DFT results

- Ba₄BrHN₂ in R-3m, #166: DFT (r2SCAN) (remark: without LO-TO splitting) highest zone-center phonon frequency 727 cm⁻¹
- ordered TlGaS₁.₅Te₀.₅ in P3m1, #156, at a pressure of 2 GPa: DFT (LDA) (remark: without LO-TO splitting) highest zone-center phonon frequency 289 cm⁻¹
- CrW2 in C2/m: hybrid DFT (HSE06) (remark: without LO-TO splitting) highest zone-center phonon frequency 312 cm⁻¹
- ordered Hf₀.₅Zr₀.₅Ge in R-3m, #166: PET-MAD-S 1.6 (machine-learned potential) (remark: without LO-TO splitting) highest zone-center phonon frequency 239 cm⁻¹
- Mg3ZnO4 in P-6m2, +3% uniaxial strain along [11-20]: DFT-PBEsol (remark: without LO-TO splitting) highest zone-center phonon frequency 578 cm⁻¹
- ordered Ge₀.₅Si₅.₅C in R3m, #160, -1.6% uniaxial deformation along [0001]: DFT-PBEsol (remark: without LO-TO splitting) highest zone-center phonon frequency 736 cm⁻¹
- Al₂RuTi in F-43m, #216: DFT (r2SCAN) (remark: without LO-TO splitting) highest zone-center phonon frequency 386 cm⁻¹
- LiSn2I5 in C2: SevenNet-0 (machine-learned potential) (remark: without LO-TO splitting) highest zone-center phonon frequency 180 cm⁻¹
- ordered W₀.₅Mo₀.₅Se₂ in R3m, #160, fixed WMoS₄ cell: r2SCAN+rVV10 (remark: without LO-TO splitting) highest zone-center phonon frequency 372 cm⁻¹
- Ir₂MgMo in P4/mmm, #123: DFT-PBEsol (remark: without LO-TO splitting) highest zone-center phonon frequency 309 cm⁻¹
- Ca₂O₆SbY in R3, #146: r2SCAN+D3(BJ) (remark: without LO-TO splitting) highest zone-center phonon frequency 734 cm⁻¹
- Ru₃Zn in P-6m2, #187, +2% (10-10) biaxial strain: hybrid DFT (HSE06) (remark: without LO-TO splitting) highest zone-center phonon frequency 264 cm⁻¹
- A15 Cr₃Ge, -2% (001) biaxial strain: PET-OMAD-S (machine-learned potential) (remark: without LO-TO splitting) highest zone-center phonon frequency 359 cm⁻¹
- Ac₂Te₆Tl₃Y in C2/m, #12, +2% (010) biaxial strain: DFT-PBEsol (remark: without LO-TO splitting) highest zone-center phonon frequency 140 cm⁻¹
- CSbTi₂ in P6₃/mmc, #194: DFT (r2SCAN) (remark: without LO-TO splitting) highest zone-center phonon frequency 586 cm⁻¹
- Ta₅V in P4/mmm, #123, -3% uniaxial deformation along [110]: DFT-PBEsol (remark: without LO-TO splitting) highest zone-center phonon frequency 215 cm⁻¹
- ordered Hg₀.₇₅Zn₀.₂₅Se₀.₂₅Te₀.₇₅ in Pmm2, #25, +1.6% (001) biaxial strain: PET-OMAD-S (machine-learned potential) (remark: without LO-TO splitting) highest zone-center phonon frequency 178 cm⁻¹
- ordered Mg₀.₂Hg₀.₈Se₀.₄Te₀.₆ in R3m, #160: PET-OMat-S (machine-learned potential) (remark: without LO-TO splitting) highest zone-center phonon frequency 249 cm⁻¹
- NaSrTeI in R3m, on the lattice of NaCaTeI: DFT-PBEsol (remark: without LO-TO splitting) highest zone-center phonon frequency 170 cm⁻¹
- TiTa2Nb3 in P4/mmm, -3% uniaxial strain along [110]: CHGNet 0.3.0 (machine-learned potential) (remark: without LO-TO splitting) highest zone-center phonon frequency 148 cm⁻¹
- CrNb₃ in P4/mmm, #123: DFT-PBEsol (remark: without LO-TO splitting) highest zone-center phonon frequency 274 cm⁻¹
- RbSnH in P21/m: DFT-PBEsol (remark: without LO-TO splitting) highest zone-center phonon frequency 1489 cm⁻¹
- MgLuNO in P4/mmm: DFT (r2SCAN) (remark: without LO-TO splitting) highest zone-center phonon frequency 545 cm⁻¹
- AgAuBa₄Mg₂Sn₄ in Imm2, #44: DFT (r2SCAN) (remark: without LO-TO splitting) highest zone-center phonon frequency 256 cm⁻¹